Simulation summary

| Formula | Symmetry | System | Functional | Remark | Overall reaction energy, normalised to the number of atoms removed [eV] |
|---|---|---|---|---|---|
| six-coordinated surface site of ScF₃(100) | - | reaction Sc* + 3 F* + HCl(g) → Sc vacancy + ScF2Cl(g) + HF(g) at a top Sc atom (originally bonded to 6 F), 1.62 nm² cell | HSE06-D3(BJ)//r2SCAN+rVV10 | r2SCAN+rVV10 missed its lab check on which materials etch; includes a rearrangement of the surface; the vacancy's form may be peculiar to r2SCAN+rVV10 | 5.13 |
| YF3(010) | - | reaction Y* + 3 F* + 2 Sn(acac)2(g) → Y vacancy + YF(acac)2(g) + 2 SnF(acac)(g) at a top Y atom (originally bonded to 8 F), 1.66 nm² cell | ωB97M-V//r2SCAN+rVV10 | r2SCAN+rVV10 missed its lab check on which materials etch | 5.00 |
| clean bixbyite Y₂O₃(111) | - | reaction Y* + 3 HCl(g) + NH3(g) → Y vacancy holding 3 H + YCl3(NH3)(g) at a top Y atom (originally bonded to 5 O), 1.94 nm² cell | RPBE//r2SCAN+rVV10 | not checked against measurements | -1.91 |
| InF₃ (01-12) | - | reaction In* + 3 F* + 2 Hhfac(g) → In vacancy + InF(hfac)2(g) + 2 HF(g) at a top In atom (originally bonded to 6 F), 1.17 nm² cell | RPBE//r2SCAN+rVV10 | r2SCAN+rVV10 missed its lab check on which materials etch | 2.66 |
| α-AlF₃(01-12) with a single AlF₃ ad-unit | - | reaction Al* + 3 F* + NH3(g) → AlF3(NH3)(g) at the added Al atom (originally bonded to 5 F), 1.92 nm² cell | rev-vdW-DF2//r2SCAN+rVV10 | not checked against measurements | 1.15 |
| solid HfF₄ | C2/c | etch reaction HfF4(s) + 2 CH3OH(g) → HfF2(OCH3)2(g) + 2 HF(g) | RPBE//r2SCAN+rVV10 | only r2SCAN+rVV10 has a lab check's verdict | 1.40 |
| bulk NiCl2 | R-3m | etch reaction NiCl2(s) + HCOOH(g) → NiCl(HCOO)(g) + HCl(g) | r2SCAN+rVV10 | - | 2.84 |
| HfF4(100) | - | reaction Hf* + 4 F* + iPrOH(g) → Hf vacancy + HfF3(OiPr)(g) + HF(g) at a top Hf atom (originally bonded to 6 F), 1.52 nm² cell | r2SCAN+rVV10 | this method missed its lab check on which materials etch | 3.99 |
| a-HfO₂ with 6.7 F/nm² | - | reaction Hf* + 4 F* + 2 Sn(acac)2(g) → Hf vacancy + HfF2(acac)2(g) + 2 SnF(acac)(g) at a top Hf atom (originally bonded to 5 F and 1 O), 1.19 nm² cell | r2SCAN+rVV10 | this method missed its lab check on which materials etch; one patch of a glass that a learned potential made; the surface is metastable, as it has a lower form | 3.28 |
| amorphous form of HfOF₂ | - | reaction Hf* + 4 F* + Hhfac(g) → Hf vacancy + HfF3(hfac)(g) + HF(g) at a top Hf atom (originally bonded to 6 F), 1.39 nm² cell | HSE06-D3(BJ)//r2SCAN+rVV10 | r2SCAN+rVV10 missed its lab check on which materials etch; one site of one small amorphous model | 2.43 |
| GaF3(01-12) with one added GaF3 unit | - | reaction Ga* + 3 F* + Hacac(g) → GaF2(acac)(g) + HF(g) at the added Ga atom (originally bonded to 6 F), 2.01 nm² cell | r2SCAN+rVV10 | this method missed its lab check on which materials etch | 1.91 |
| anatase TiO₂(101) covered with 10.3 F per nm² | - | reaction Ti* + 4 F* + 2 CH4(g) → Ti vacancy + TiF2(CH3)2(g) + 2 HF(g) at a top Ti atom (originally bonded to 4 O and 2 F), 1.16 nm² cell | ωB97M-V//r2SCAN+rVV10 | r2SCAN+rVV10 missed its lab check on which materials etch | 7.72 |
| MnCl₂ (10-14) | - | reaction Mn* + 2 Cl* + CH4(g) → Mn vacancy + MnCl(CH3)(g) + HCl(g) at a top Mn atom (originally bonded to 5 Cl), 1.58 nm² cell | ωB97M-V//r2SCAN+rVV10 | r2SCAN+rVV10 missed its lab check on which materials etch | 5.14 |
| CoCl₂ (10-14) | - | reaction Co* + 2 Cl* + CO(g) → Co vacancy + CoCl2(CO)(g) at a top Co atom (originally bonded to 5 Cl), 1.49 nm² cell | RPBE//r2SCAN+rVV10 | not checked against measurements; another spin state is close in energy | 0.06 |
| solid SnF₄ | I4/mmm | etch reaction SnF4(s) + 3 Hhfac(g) → SnF(hfac)3(g) + 3 HF(g) | HSE06-D3(BJ)//r2SCAN+rVV10 | only r2SCAN+rVV10 has a lab check's verdict | 1.42 |
| solid CuI | F-43m | etch reaction CuI(s) + 2 CO(g) → CuI(CO)2(g) | r2SCAN+rVV10 | - | -0.11 |
| bare (0001) surface of α-Al₂O₃ | - | reaction Al* + 3 Hacac(g) → Al vacancy holding 3 H + Al(acac)3(g) at a top Al atom (originally bonded to 3 O), 1.37 nm² cell | RPBE//r2SCAN+rVV10 | r2SCAN+rVV10 missed its lab check on which materials etch | -2.06 |
| fluorinated (-111) surface of monoclinic ZrO₂ with 18.0 F atoms per nm² | - | reaction Zr* + 4 F* + 4 Sn(acac)2(g) → Zr vacancy + Zr(acac)4(g) + 4 SnF(acac)(g) at a top Zr atom (originally bonded to already come out onto the surface, 6.4 Å from its site, and has 6 F), in a rebuilt form of the surface, 1.33 nm² cell | RPBE//r2SCAN+rVV10 | r2SCAN+rVV10 missed its lab check on which materials etch; the surface has many rebuilt forms, and lower ones may exist; the surface is metastable, as it has a lower form | 0.61 |
| β-ZrF₄(-111) slab | - | reaction Zr* + 4 F* + C2H6(g) → Zr vacancy + ZrF3(C2H5)(g) + HF(g) at a top Zr atom (originally bonded to 6 F), 1.80 nm² cell | rev-vdW-DF2//r2SCAN+rVV10 | r2SCAN+rVV10 missed its lab check on which materials etch | 4.40 |
| MgF₂ (110) | - | reaction Mg* + 2 F* + CH4(g) → Mg vacancy + MgF(CH3)(g) + HF(g) at a top Mg atom (originally bonded to 5 F), 1.58 nm² cell | rev-vdW-DF2//r2SCAN+rVV10 | r2SCAN+rVV10 missed its lab check on which materials etch | 7.38 |
| fluorine-passivated β-Ga₂O₃(010) with 11.6 fluorine atoms per nm² | - | reaction Ga* + 3 F* + CH4(g) → Ga vacancy + GaF2(CH3)(g) + HF(g) at a top Ga atom (originally bonded to 3 F and 2 O), 1.37 nm² cell | r2SCAN+rVV10 | this method missed its lab check on which materials etch; the surface is metastable, as it has a lower form | 5.53 |
| solid In₂O₃ | Ia-3 | etch reaction 1/2 In2O3(s) + 3 HCl(g) + 2 PMe3(g) → InCl3(PMe3)2(g) + 1.5 H2O(g) | ωB97M-V//r2SCAN+rVV10 | only r2SCAN+rVV10 has a lab check's verdict | -2.60 |
| bulk ZnO | P63mc | etch reaction ZnO(s) + 2 CH3COOH(g) → Zn(CH3COO)2(g) + H2O(g) | HSE06-D3(BJ)//r2SCAN+rVV10 | only r2SCAN+rVV10 has a lab check's verdict | 0.89 |
| CuCl₂ (001) | - | reaction Cu* + 2 Cl* + 2 HCOOH(g) → Cu vacancy + Cu(HCOO)2(g) + 2 HCl(g) at a top Cu atom (originally bonded to 4 Cl), 1.67 nm² cell | RPBE//r2SCAN+rVV10 | r2SCAN+rVV10 missed its lab check on which materials etch; a lower magnetic state may exist; its electronic state is in doubt | 1.84 |